First-principles data

crystal; space group; theory; result
PtIrS4; C2/m; r2SCAN+rVV10; "Pt 5d partial density of states at the Fermi level per eV per Pt atom 0.12; Ir 5d partial density of states at the Fermi level per eV per Ir atom 0.62; S 3p partial density of states at the Fermi level per eV per S atom 0.31"
YCo3Ga2; No. 65; r²SCAN; "Y 4d partial density of states at the Fermi level per eV per Y atom 0.26; Co 3d partial density of states at the Fermi level per eV per Co atom 0.41; Ga 4s partial density of states at the Fermi level per eV per Ga atom 0.004; Ga 4p partial density of states at the Fermi level per eV per Ga atom 0.16"
Ca4NiSn8; No. 25; r²SCAN; "Ca 3d partial density of states at the Fermi level per eV per Ca atom 0.39; Ni 3d partial density of states at the Fermi level per eV per Ni atom 0.43; Sn 5s partial density of states at the Fermi level per eV per Sn atom 0.064; Sn 5p partial density of states at the Fermi level per eV per Sn atom 0.45"
Sc2FeAu; P4/mmm; r²SCAN; "Sc 3d partial density of states at the Fermi level per eV per Sc atom 0.61; Fe 3d partial density of states at the Fermi level per eV per Fe atom 1.51; Au 5d partial density of states at the Fermi level per eV per Au atom 0.080"
Ca2Rh3Si; No. 166; r²SCAN; "Ca 3d partial density of states at the Fermi level per eV per Ca atom 0.14; Rh 4d partial density of states at the Fermi level per eV per Rh atom 0.51; Si 3p partial density of states at the Fermi level per eV per Si atom 0.35"
LiEuUF8; No. 82; r2SCAN+U; "Eu 5d partial density of states at the Fermi level per eV per Eu atom 0.021; Eu 4f partial density of states at the Fermi level per eV per Eu atom 4.79; U 6d partial density of states at the Fermi level per eV per U atom 0.019; U 5f partial density of states at the Fermi level per eV per U atom 4.60; F 2p partial density of states at the Fermi level per eV per F atom 0.090"
IrPt2Al3; No. 123; r²SCAN; "Ir 5d partial density of states at the Fermi level per eV per Ir atom 0.21; Pt 5d partial density of states at the Fermi level per eV per Pt atom 0.36; Al 3p partial density of states at the Fermi level per eV per Al atom 0.20"
Sr2Ir3AuSb4; P-4m2; r²SCAN; "Sr 4d partial density of states at the Fermi level per eV per Sr atom 0.34; Ir 5d partial density of states at the Fermi level per eV per Ir atom 0.58; Au 5d partial density of states at the Fermi level per eV per Au atom 0.13; Sb 5s partial density of states at the Fermi level per eV per Sb atom 0.035; Sb 5p partial density of states at the Fermi level per eV per Sb atom 0.35"
La4NiAu3; No. 25; r²SCAN; "La 5d partial density of states at the Fermi level per eV per La atom 1.06; La 4f partial density of states at the Fermi level per eV per La atom 0.11; Ni 3d partial density of states at the Fermi level per eV per Ni atom 0.28; Au 5d partial density of states at the Fermi level per eV per Au atom 0.054"
Y2Co2AlSn3; No. 8; r²SCAN; "Y 4d partial density of states at the Fermi level per eV per Y atom 0.31; Co 3d partial density of states at the Fermi level per eV per Co atom 0.46; Al 3p partial density of states at the Fermi level per eV per Al atom 0.12; Sn 5s partial density of states at the Fermi level per eV per Sn atom 0.017; Sn 5p partial density of states at the Fermi level per eV per Sn atom 0.15"
CoNi5Pd2; No. 71; r²SCAN; "Co 3d partial density of states at the Fermi level per eV per Co atom 0.93; Ni 3d partial density of states at the Fermi level per eV per Ni atom 0.85; Pd 4d partial density of states at the Fermi level per eV per Pd atom 0.52"
NbSnSb; No. 70; r²SCAN; "Nb 4d partial density of states at the Fermi level per eV per Nb atom 0.70; Sn 5s partial density of states at the Fermi level per eV per Sn atom 0.018; Sn 5p partial density of states at the Fermi level per eV per Sn atom 0.23; Sb 5s partial density of states at the Fermi level per eV per Sb atom 0.022; Sb 5p partial density of states at the Fermi level per eV per Sb atom 0.11"
FeCo5Ga6; No. 71; r²SCAN; "Fe 3d partial density of states at the Fermi level per eV per Fe atom 0.83; Co 3d partial density of states at the Fermi level per eV per Co atom 0.41; Ga 4s partial density of states at the Fermi level per eV per Ga atom 0.005; Ga 4p partial density of states at the Fermi level per eV per Ga atom 0.086"
CaIr4Ge6; I-42m; r²SCAN; "Ca 3d partial density of states at the Fermi level per eV per Ca atom 0.085; Ir 5d partial density of states at the Fermi level per eV per Ir atom 0.14; Ge 4s partial density of states at the Fermi level per eV per Ge atom 0.016; Ge 4p partial density of states at the Fermi level per eV per Ge atom 0.14"
Ti5Si; No. 189; r²SCAN; "Ti 3d partial density of states at the Fermi level per eV per Ti atom 1.09; Si 3p partial density of states at the Fermi level per eV per Si atom 0.24"
AgAl; No. 166; r²SCAN; "Ag 4d partial density of states at the Fermi level per eV per Ag atom 0.037; Al 3p partial density of states at the Fermi level per eV per Al atom 0.26"
La2Cu7Al12; No. 147; r²SCAN; "La 5d partial density of states at the Fermi level per eV per La atom 0.55; La 4f partial density of states at the Fermi level per eV per La atom 0.093; Cu 3d partial density of states at the Fermi level per eV per Cu atom 0.067; Al 3p partial density of states at the Fermi level per eV per Al atom 0.27"
YRh2Ga; Fm-3m; r²SCAN; "Y 4d partial density of states at the Fermi level per eV per Y atom 0.19; Rh 4d partial density of states at the Fermi level per eV per Rh atom 0.099; Ga 4s partial density of states at the Fermi level per eV per Ga atom 0.003; Ga 4p partial density of states at the Fermi level per eV per Ga atom 0.19"
Ta3Zn3N; No. 227; r²SCAN; "Ta 5d partial density of states at the Fermi level per eV per Ta atom 0.94; Zn 3d partial density of states at the Fermi level per eV per Zn atom 0.023; N 2p partial density of states at the Fermi level per eV per N atom 0.18"
Sr6P2NS; No. 14; r2SCAN+rVV10; "Sr 4d partial density of states at the Fermi level per eV per Sr atom 0.25; P 3p partial density of states at the Fermi level per eV per P atom 0.070; N 2p partial density of states at the Fermi level per eV per N atom 0.035; S 3p partial density of states at the Fermi level per eV per S atom 0.039"
Dy5Au2Bi; No. 140; r²SCAN; "Dy 5d partial density of states at the Fermi level per eV per Dy atom 0.91; Au 5d partial density of states at the Fermi level per eV per Au atom 0.076; Bi 6s partial density of states at the Fermi level per eV per Bi atom 0.016; Bi 6p partial density of states at the Fermi level per eV per Bi atom 0.19"
Sc8RuSn2; No. 71; r²SCAN; "Sc 3d partial density of states at the Fermi level per eV per Sc atom 0.85; Ru 4d partial density of states at the Fermi level per eV per Ru atom 0.20; Sn 5s partial density of states at the Fermi level per eV per Sn atom 0.009; Sn 5p partial density of states at the Fermi level per eV per Sn atom 0.12"
Ti4ZnAl5; P4/m; r²SCAN; "Ti 3d partial density of states at the Fermi level per eV per Ti atom 1.01; Zn 3d partial density of states at the Fermi level per eV per Zn atom 0.013; Al 3p partial density of states at the Fermi level per eV per Al atom 0.15"
hexagonal Y2Fe17; -; r²SCAN; "Y 4d partial density of states at the Fermi level per eV per Y atom 0.47; Fe 3d partial density of states at the Fermi level per eV per Fe atom 0.43"